Calculated properties

Calculations on SrNi5Sb3 [Cmcm] with DFT (r2SCAN) yield an interband ε_2 at 3 eV of 6.8 and an interband ε_2 at 5 eV of 7.0. Calculations on CdGeBi2 [I-42d] with r²SCAN+rVV10 yield an interband ε_2 at 0.5 eV of 12, an interband ε_2 at 0.75 eV of 28, an interband ε_2 at 1 eV of 27, an interband ε_2 at 1.25 eV of 20, an interband ε_2 at 1.5 eV of 15 and an interband ε_2 at 2 eV of 12. With DFT (r2SCAN), we obtain for ScCo4Zn [F-43m] an interband ε_2 at 0.5 eV of 74, an interband ε_2 at 0.75 eV of 75, an interband ε_2 at 1 eV of 54, an interband ε_2 at 1.25 eV of 31, an interband ε_2 at 1.5 eV of 32 and an interband ε_2 at 2 eV of 19. With DFT (r2SCAN), we obtain for Mg5Rh2Ag [Pbam] an interband ε_2 at 3 eV of 13 and an interband ε_2 at 5 eV of 3.7. With DFT (r2SCAN), we obtain for LaAu3 [Fm-3m] an interband ε_2 at 3 eV of 4.7 and an interband ε_2 at 5 eV of 7.1. Calculations on La6Zn5Al [Cmmm] with DFT (r2SCAN) yield an interband ε_2 at 3 eV of 8.5 and an interband ε_2 at 5 eV of 5.5. With DFT (r2SCAN), we obtain for ScZn11Al [C2/m] an interband ε_2 at 0.5 eV of 53, an interband ε_2 at 0.75 eV of 39, an interband ε_2 at 1 eV of 43, an interband ε_2 at 1.25 eV of 38, an interband ε_2 at 1.5 eV of 41 and an interband ε_2 at 2 eV of 42. Calculations on HfZnAl [P63/mmc] with DFT (r2SCAN) yield an interband ε_2 at 3 eV of 16 and an interband ε_2 at 5 eV of 12.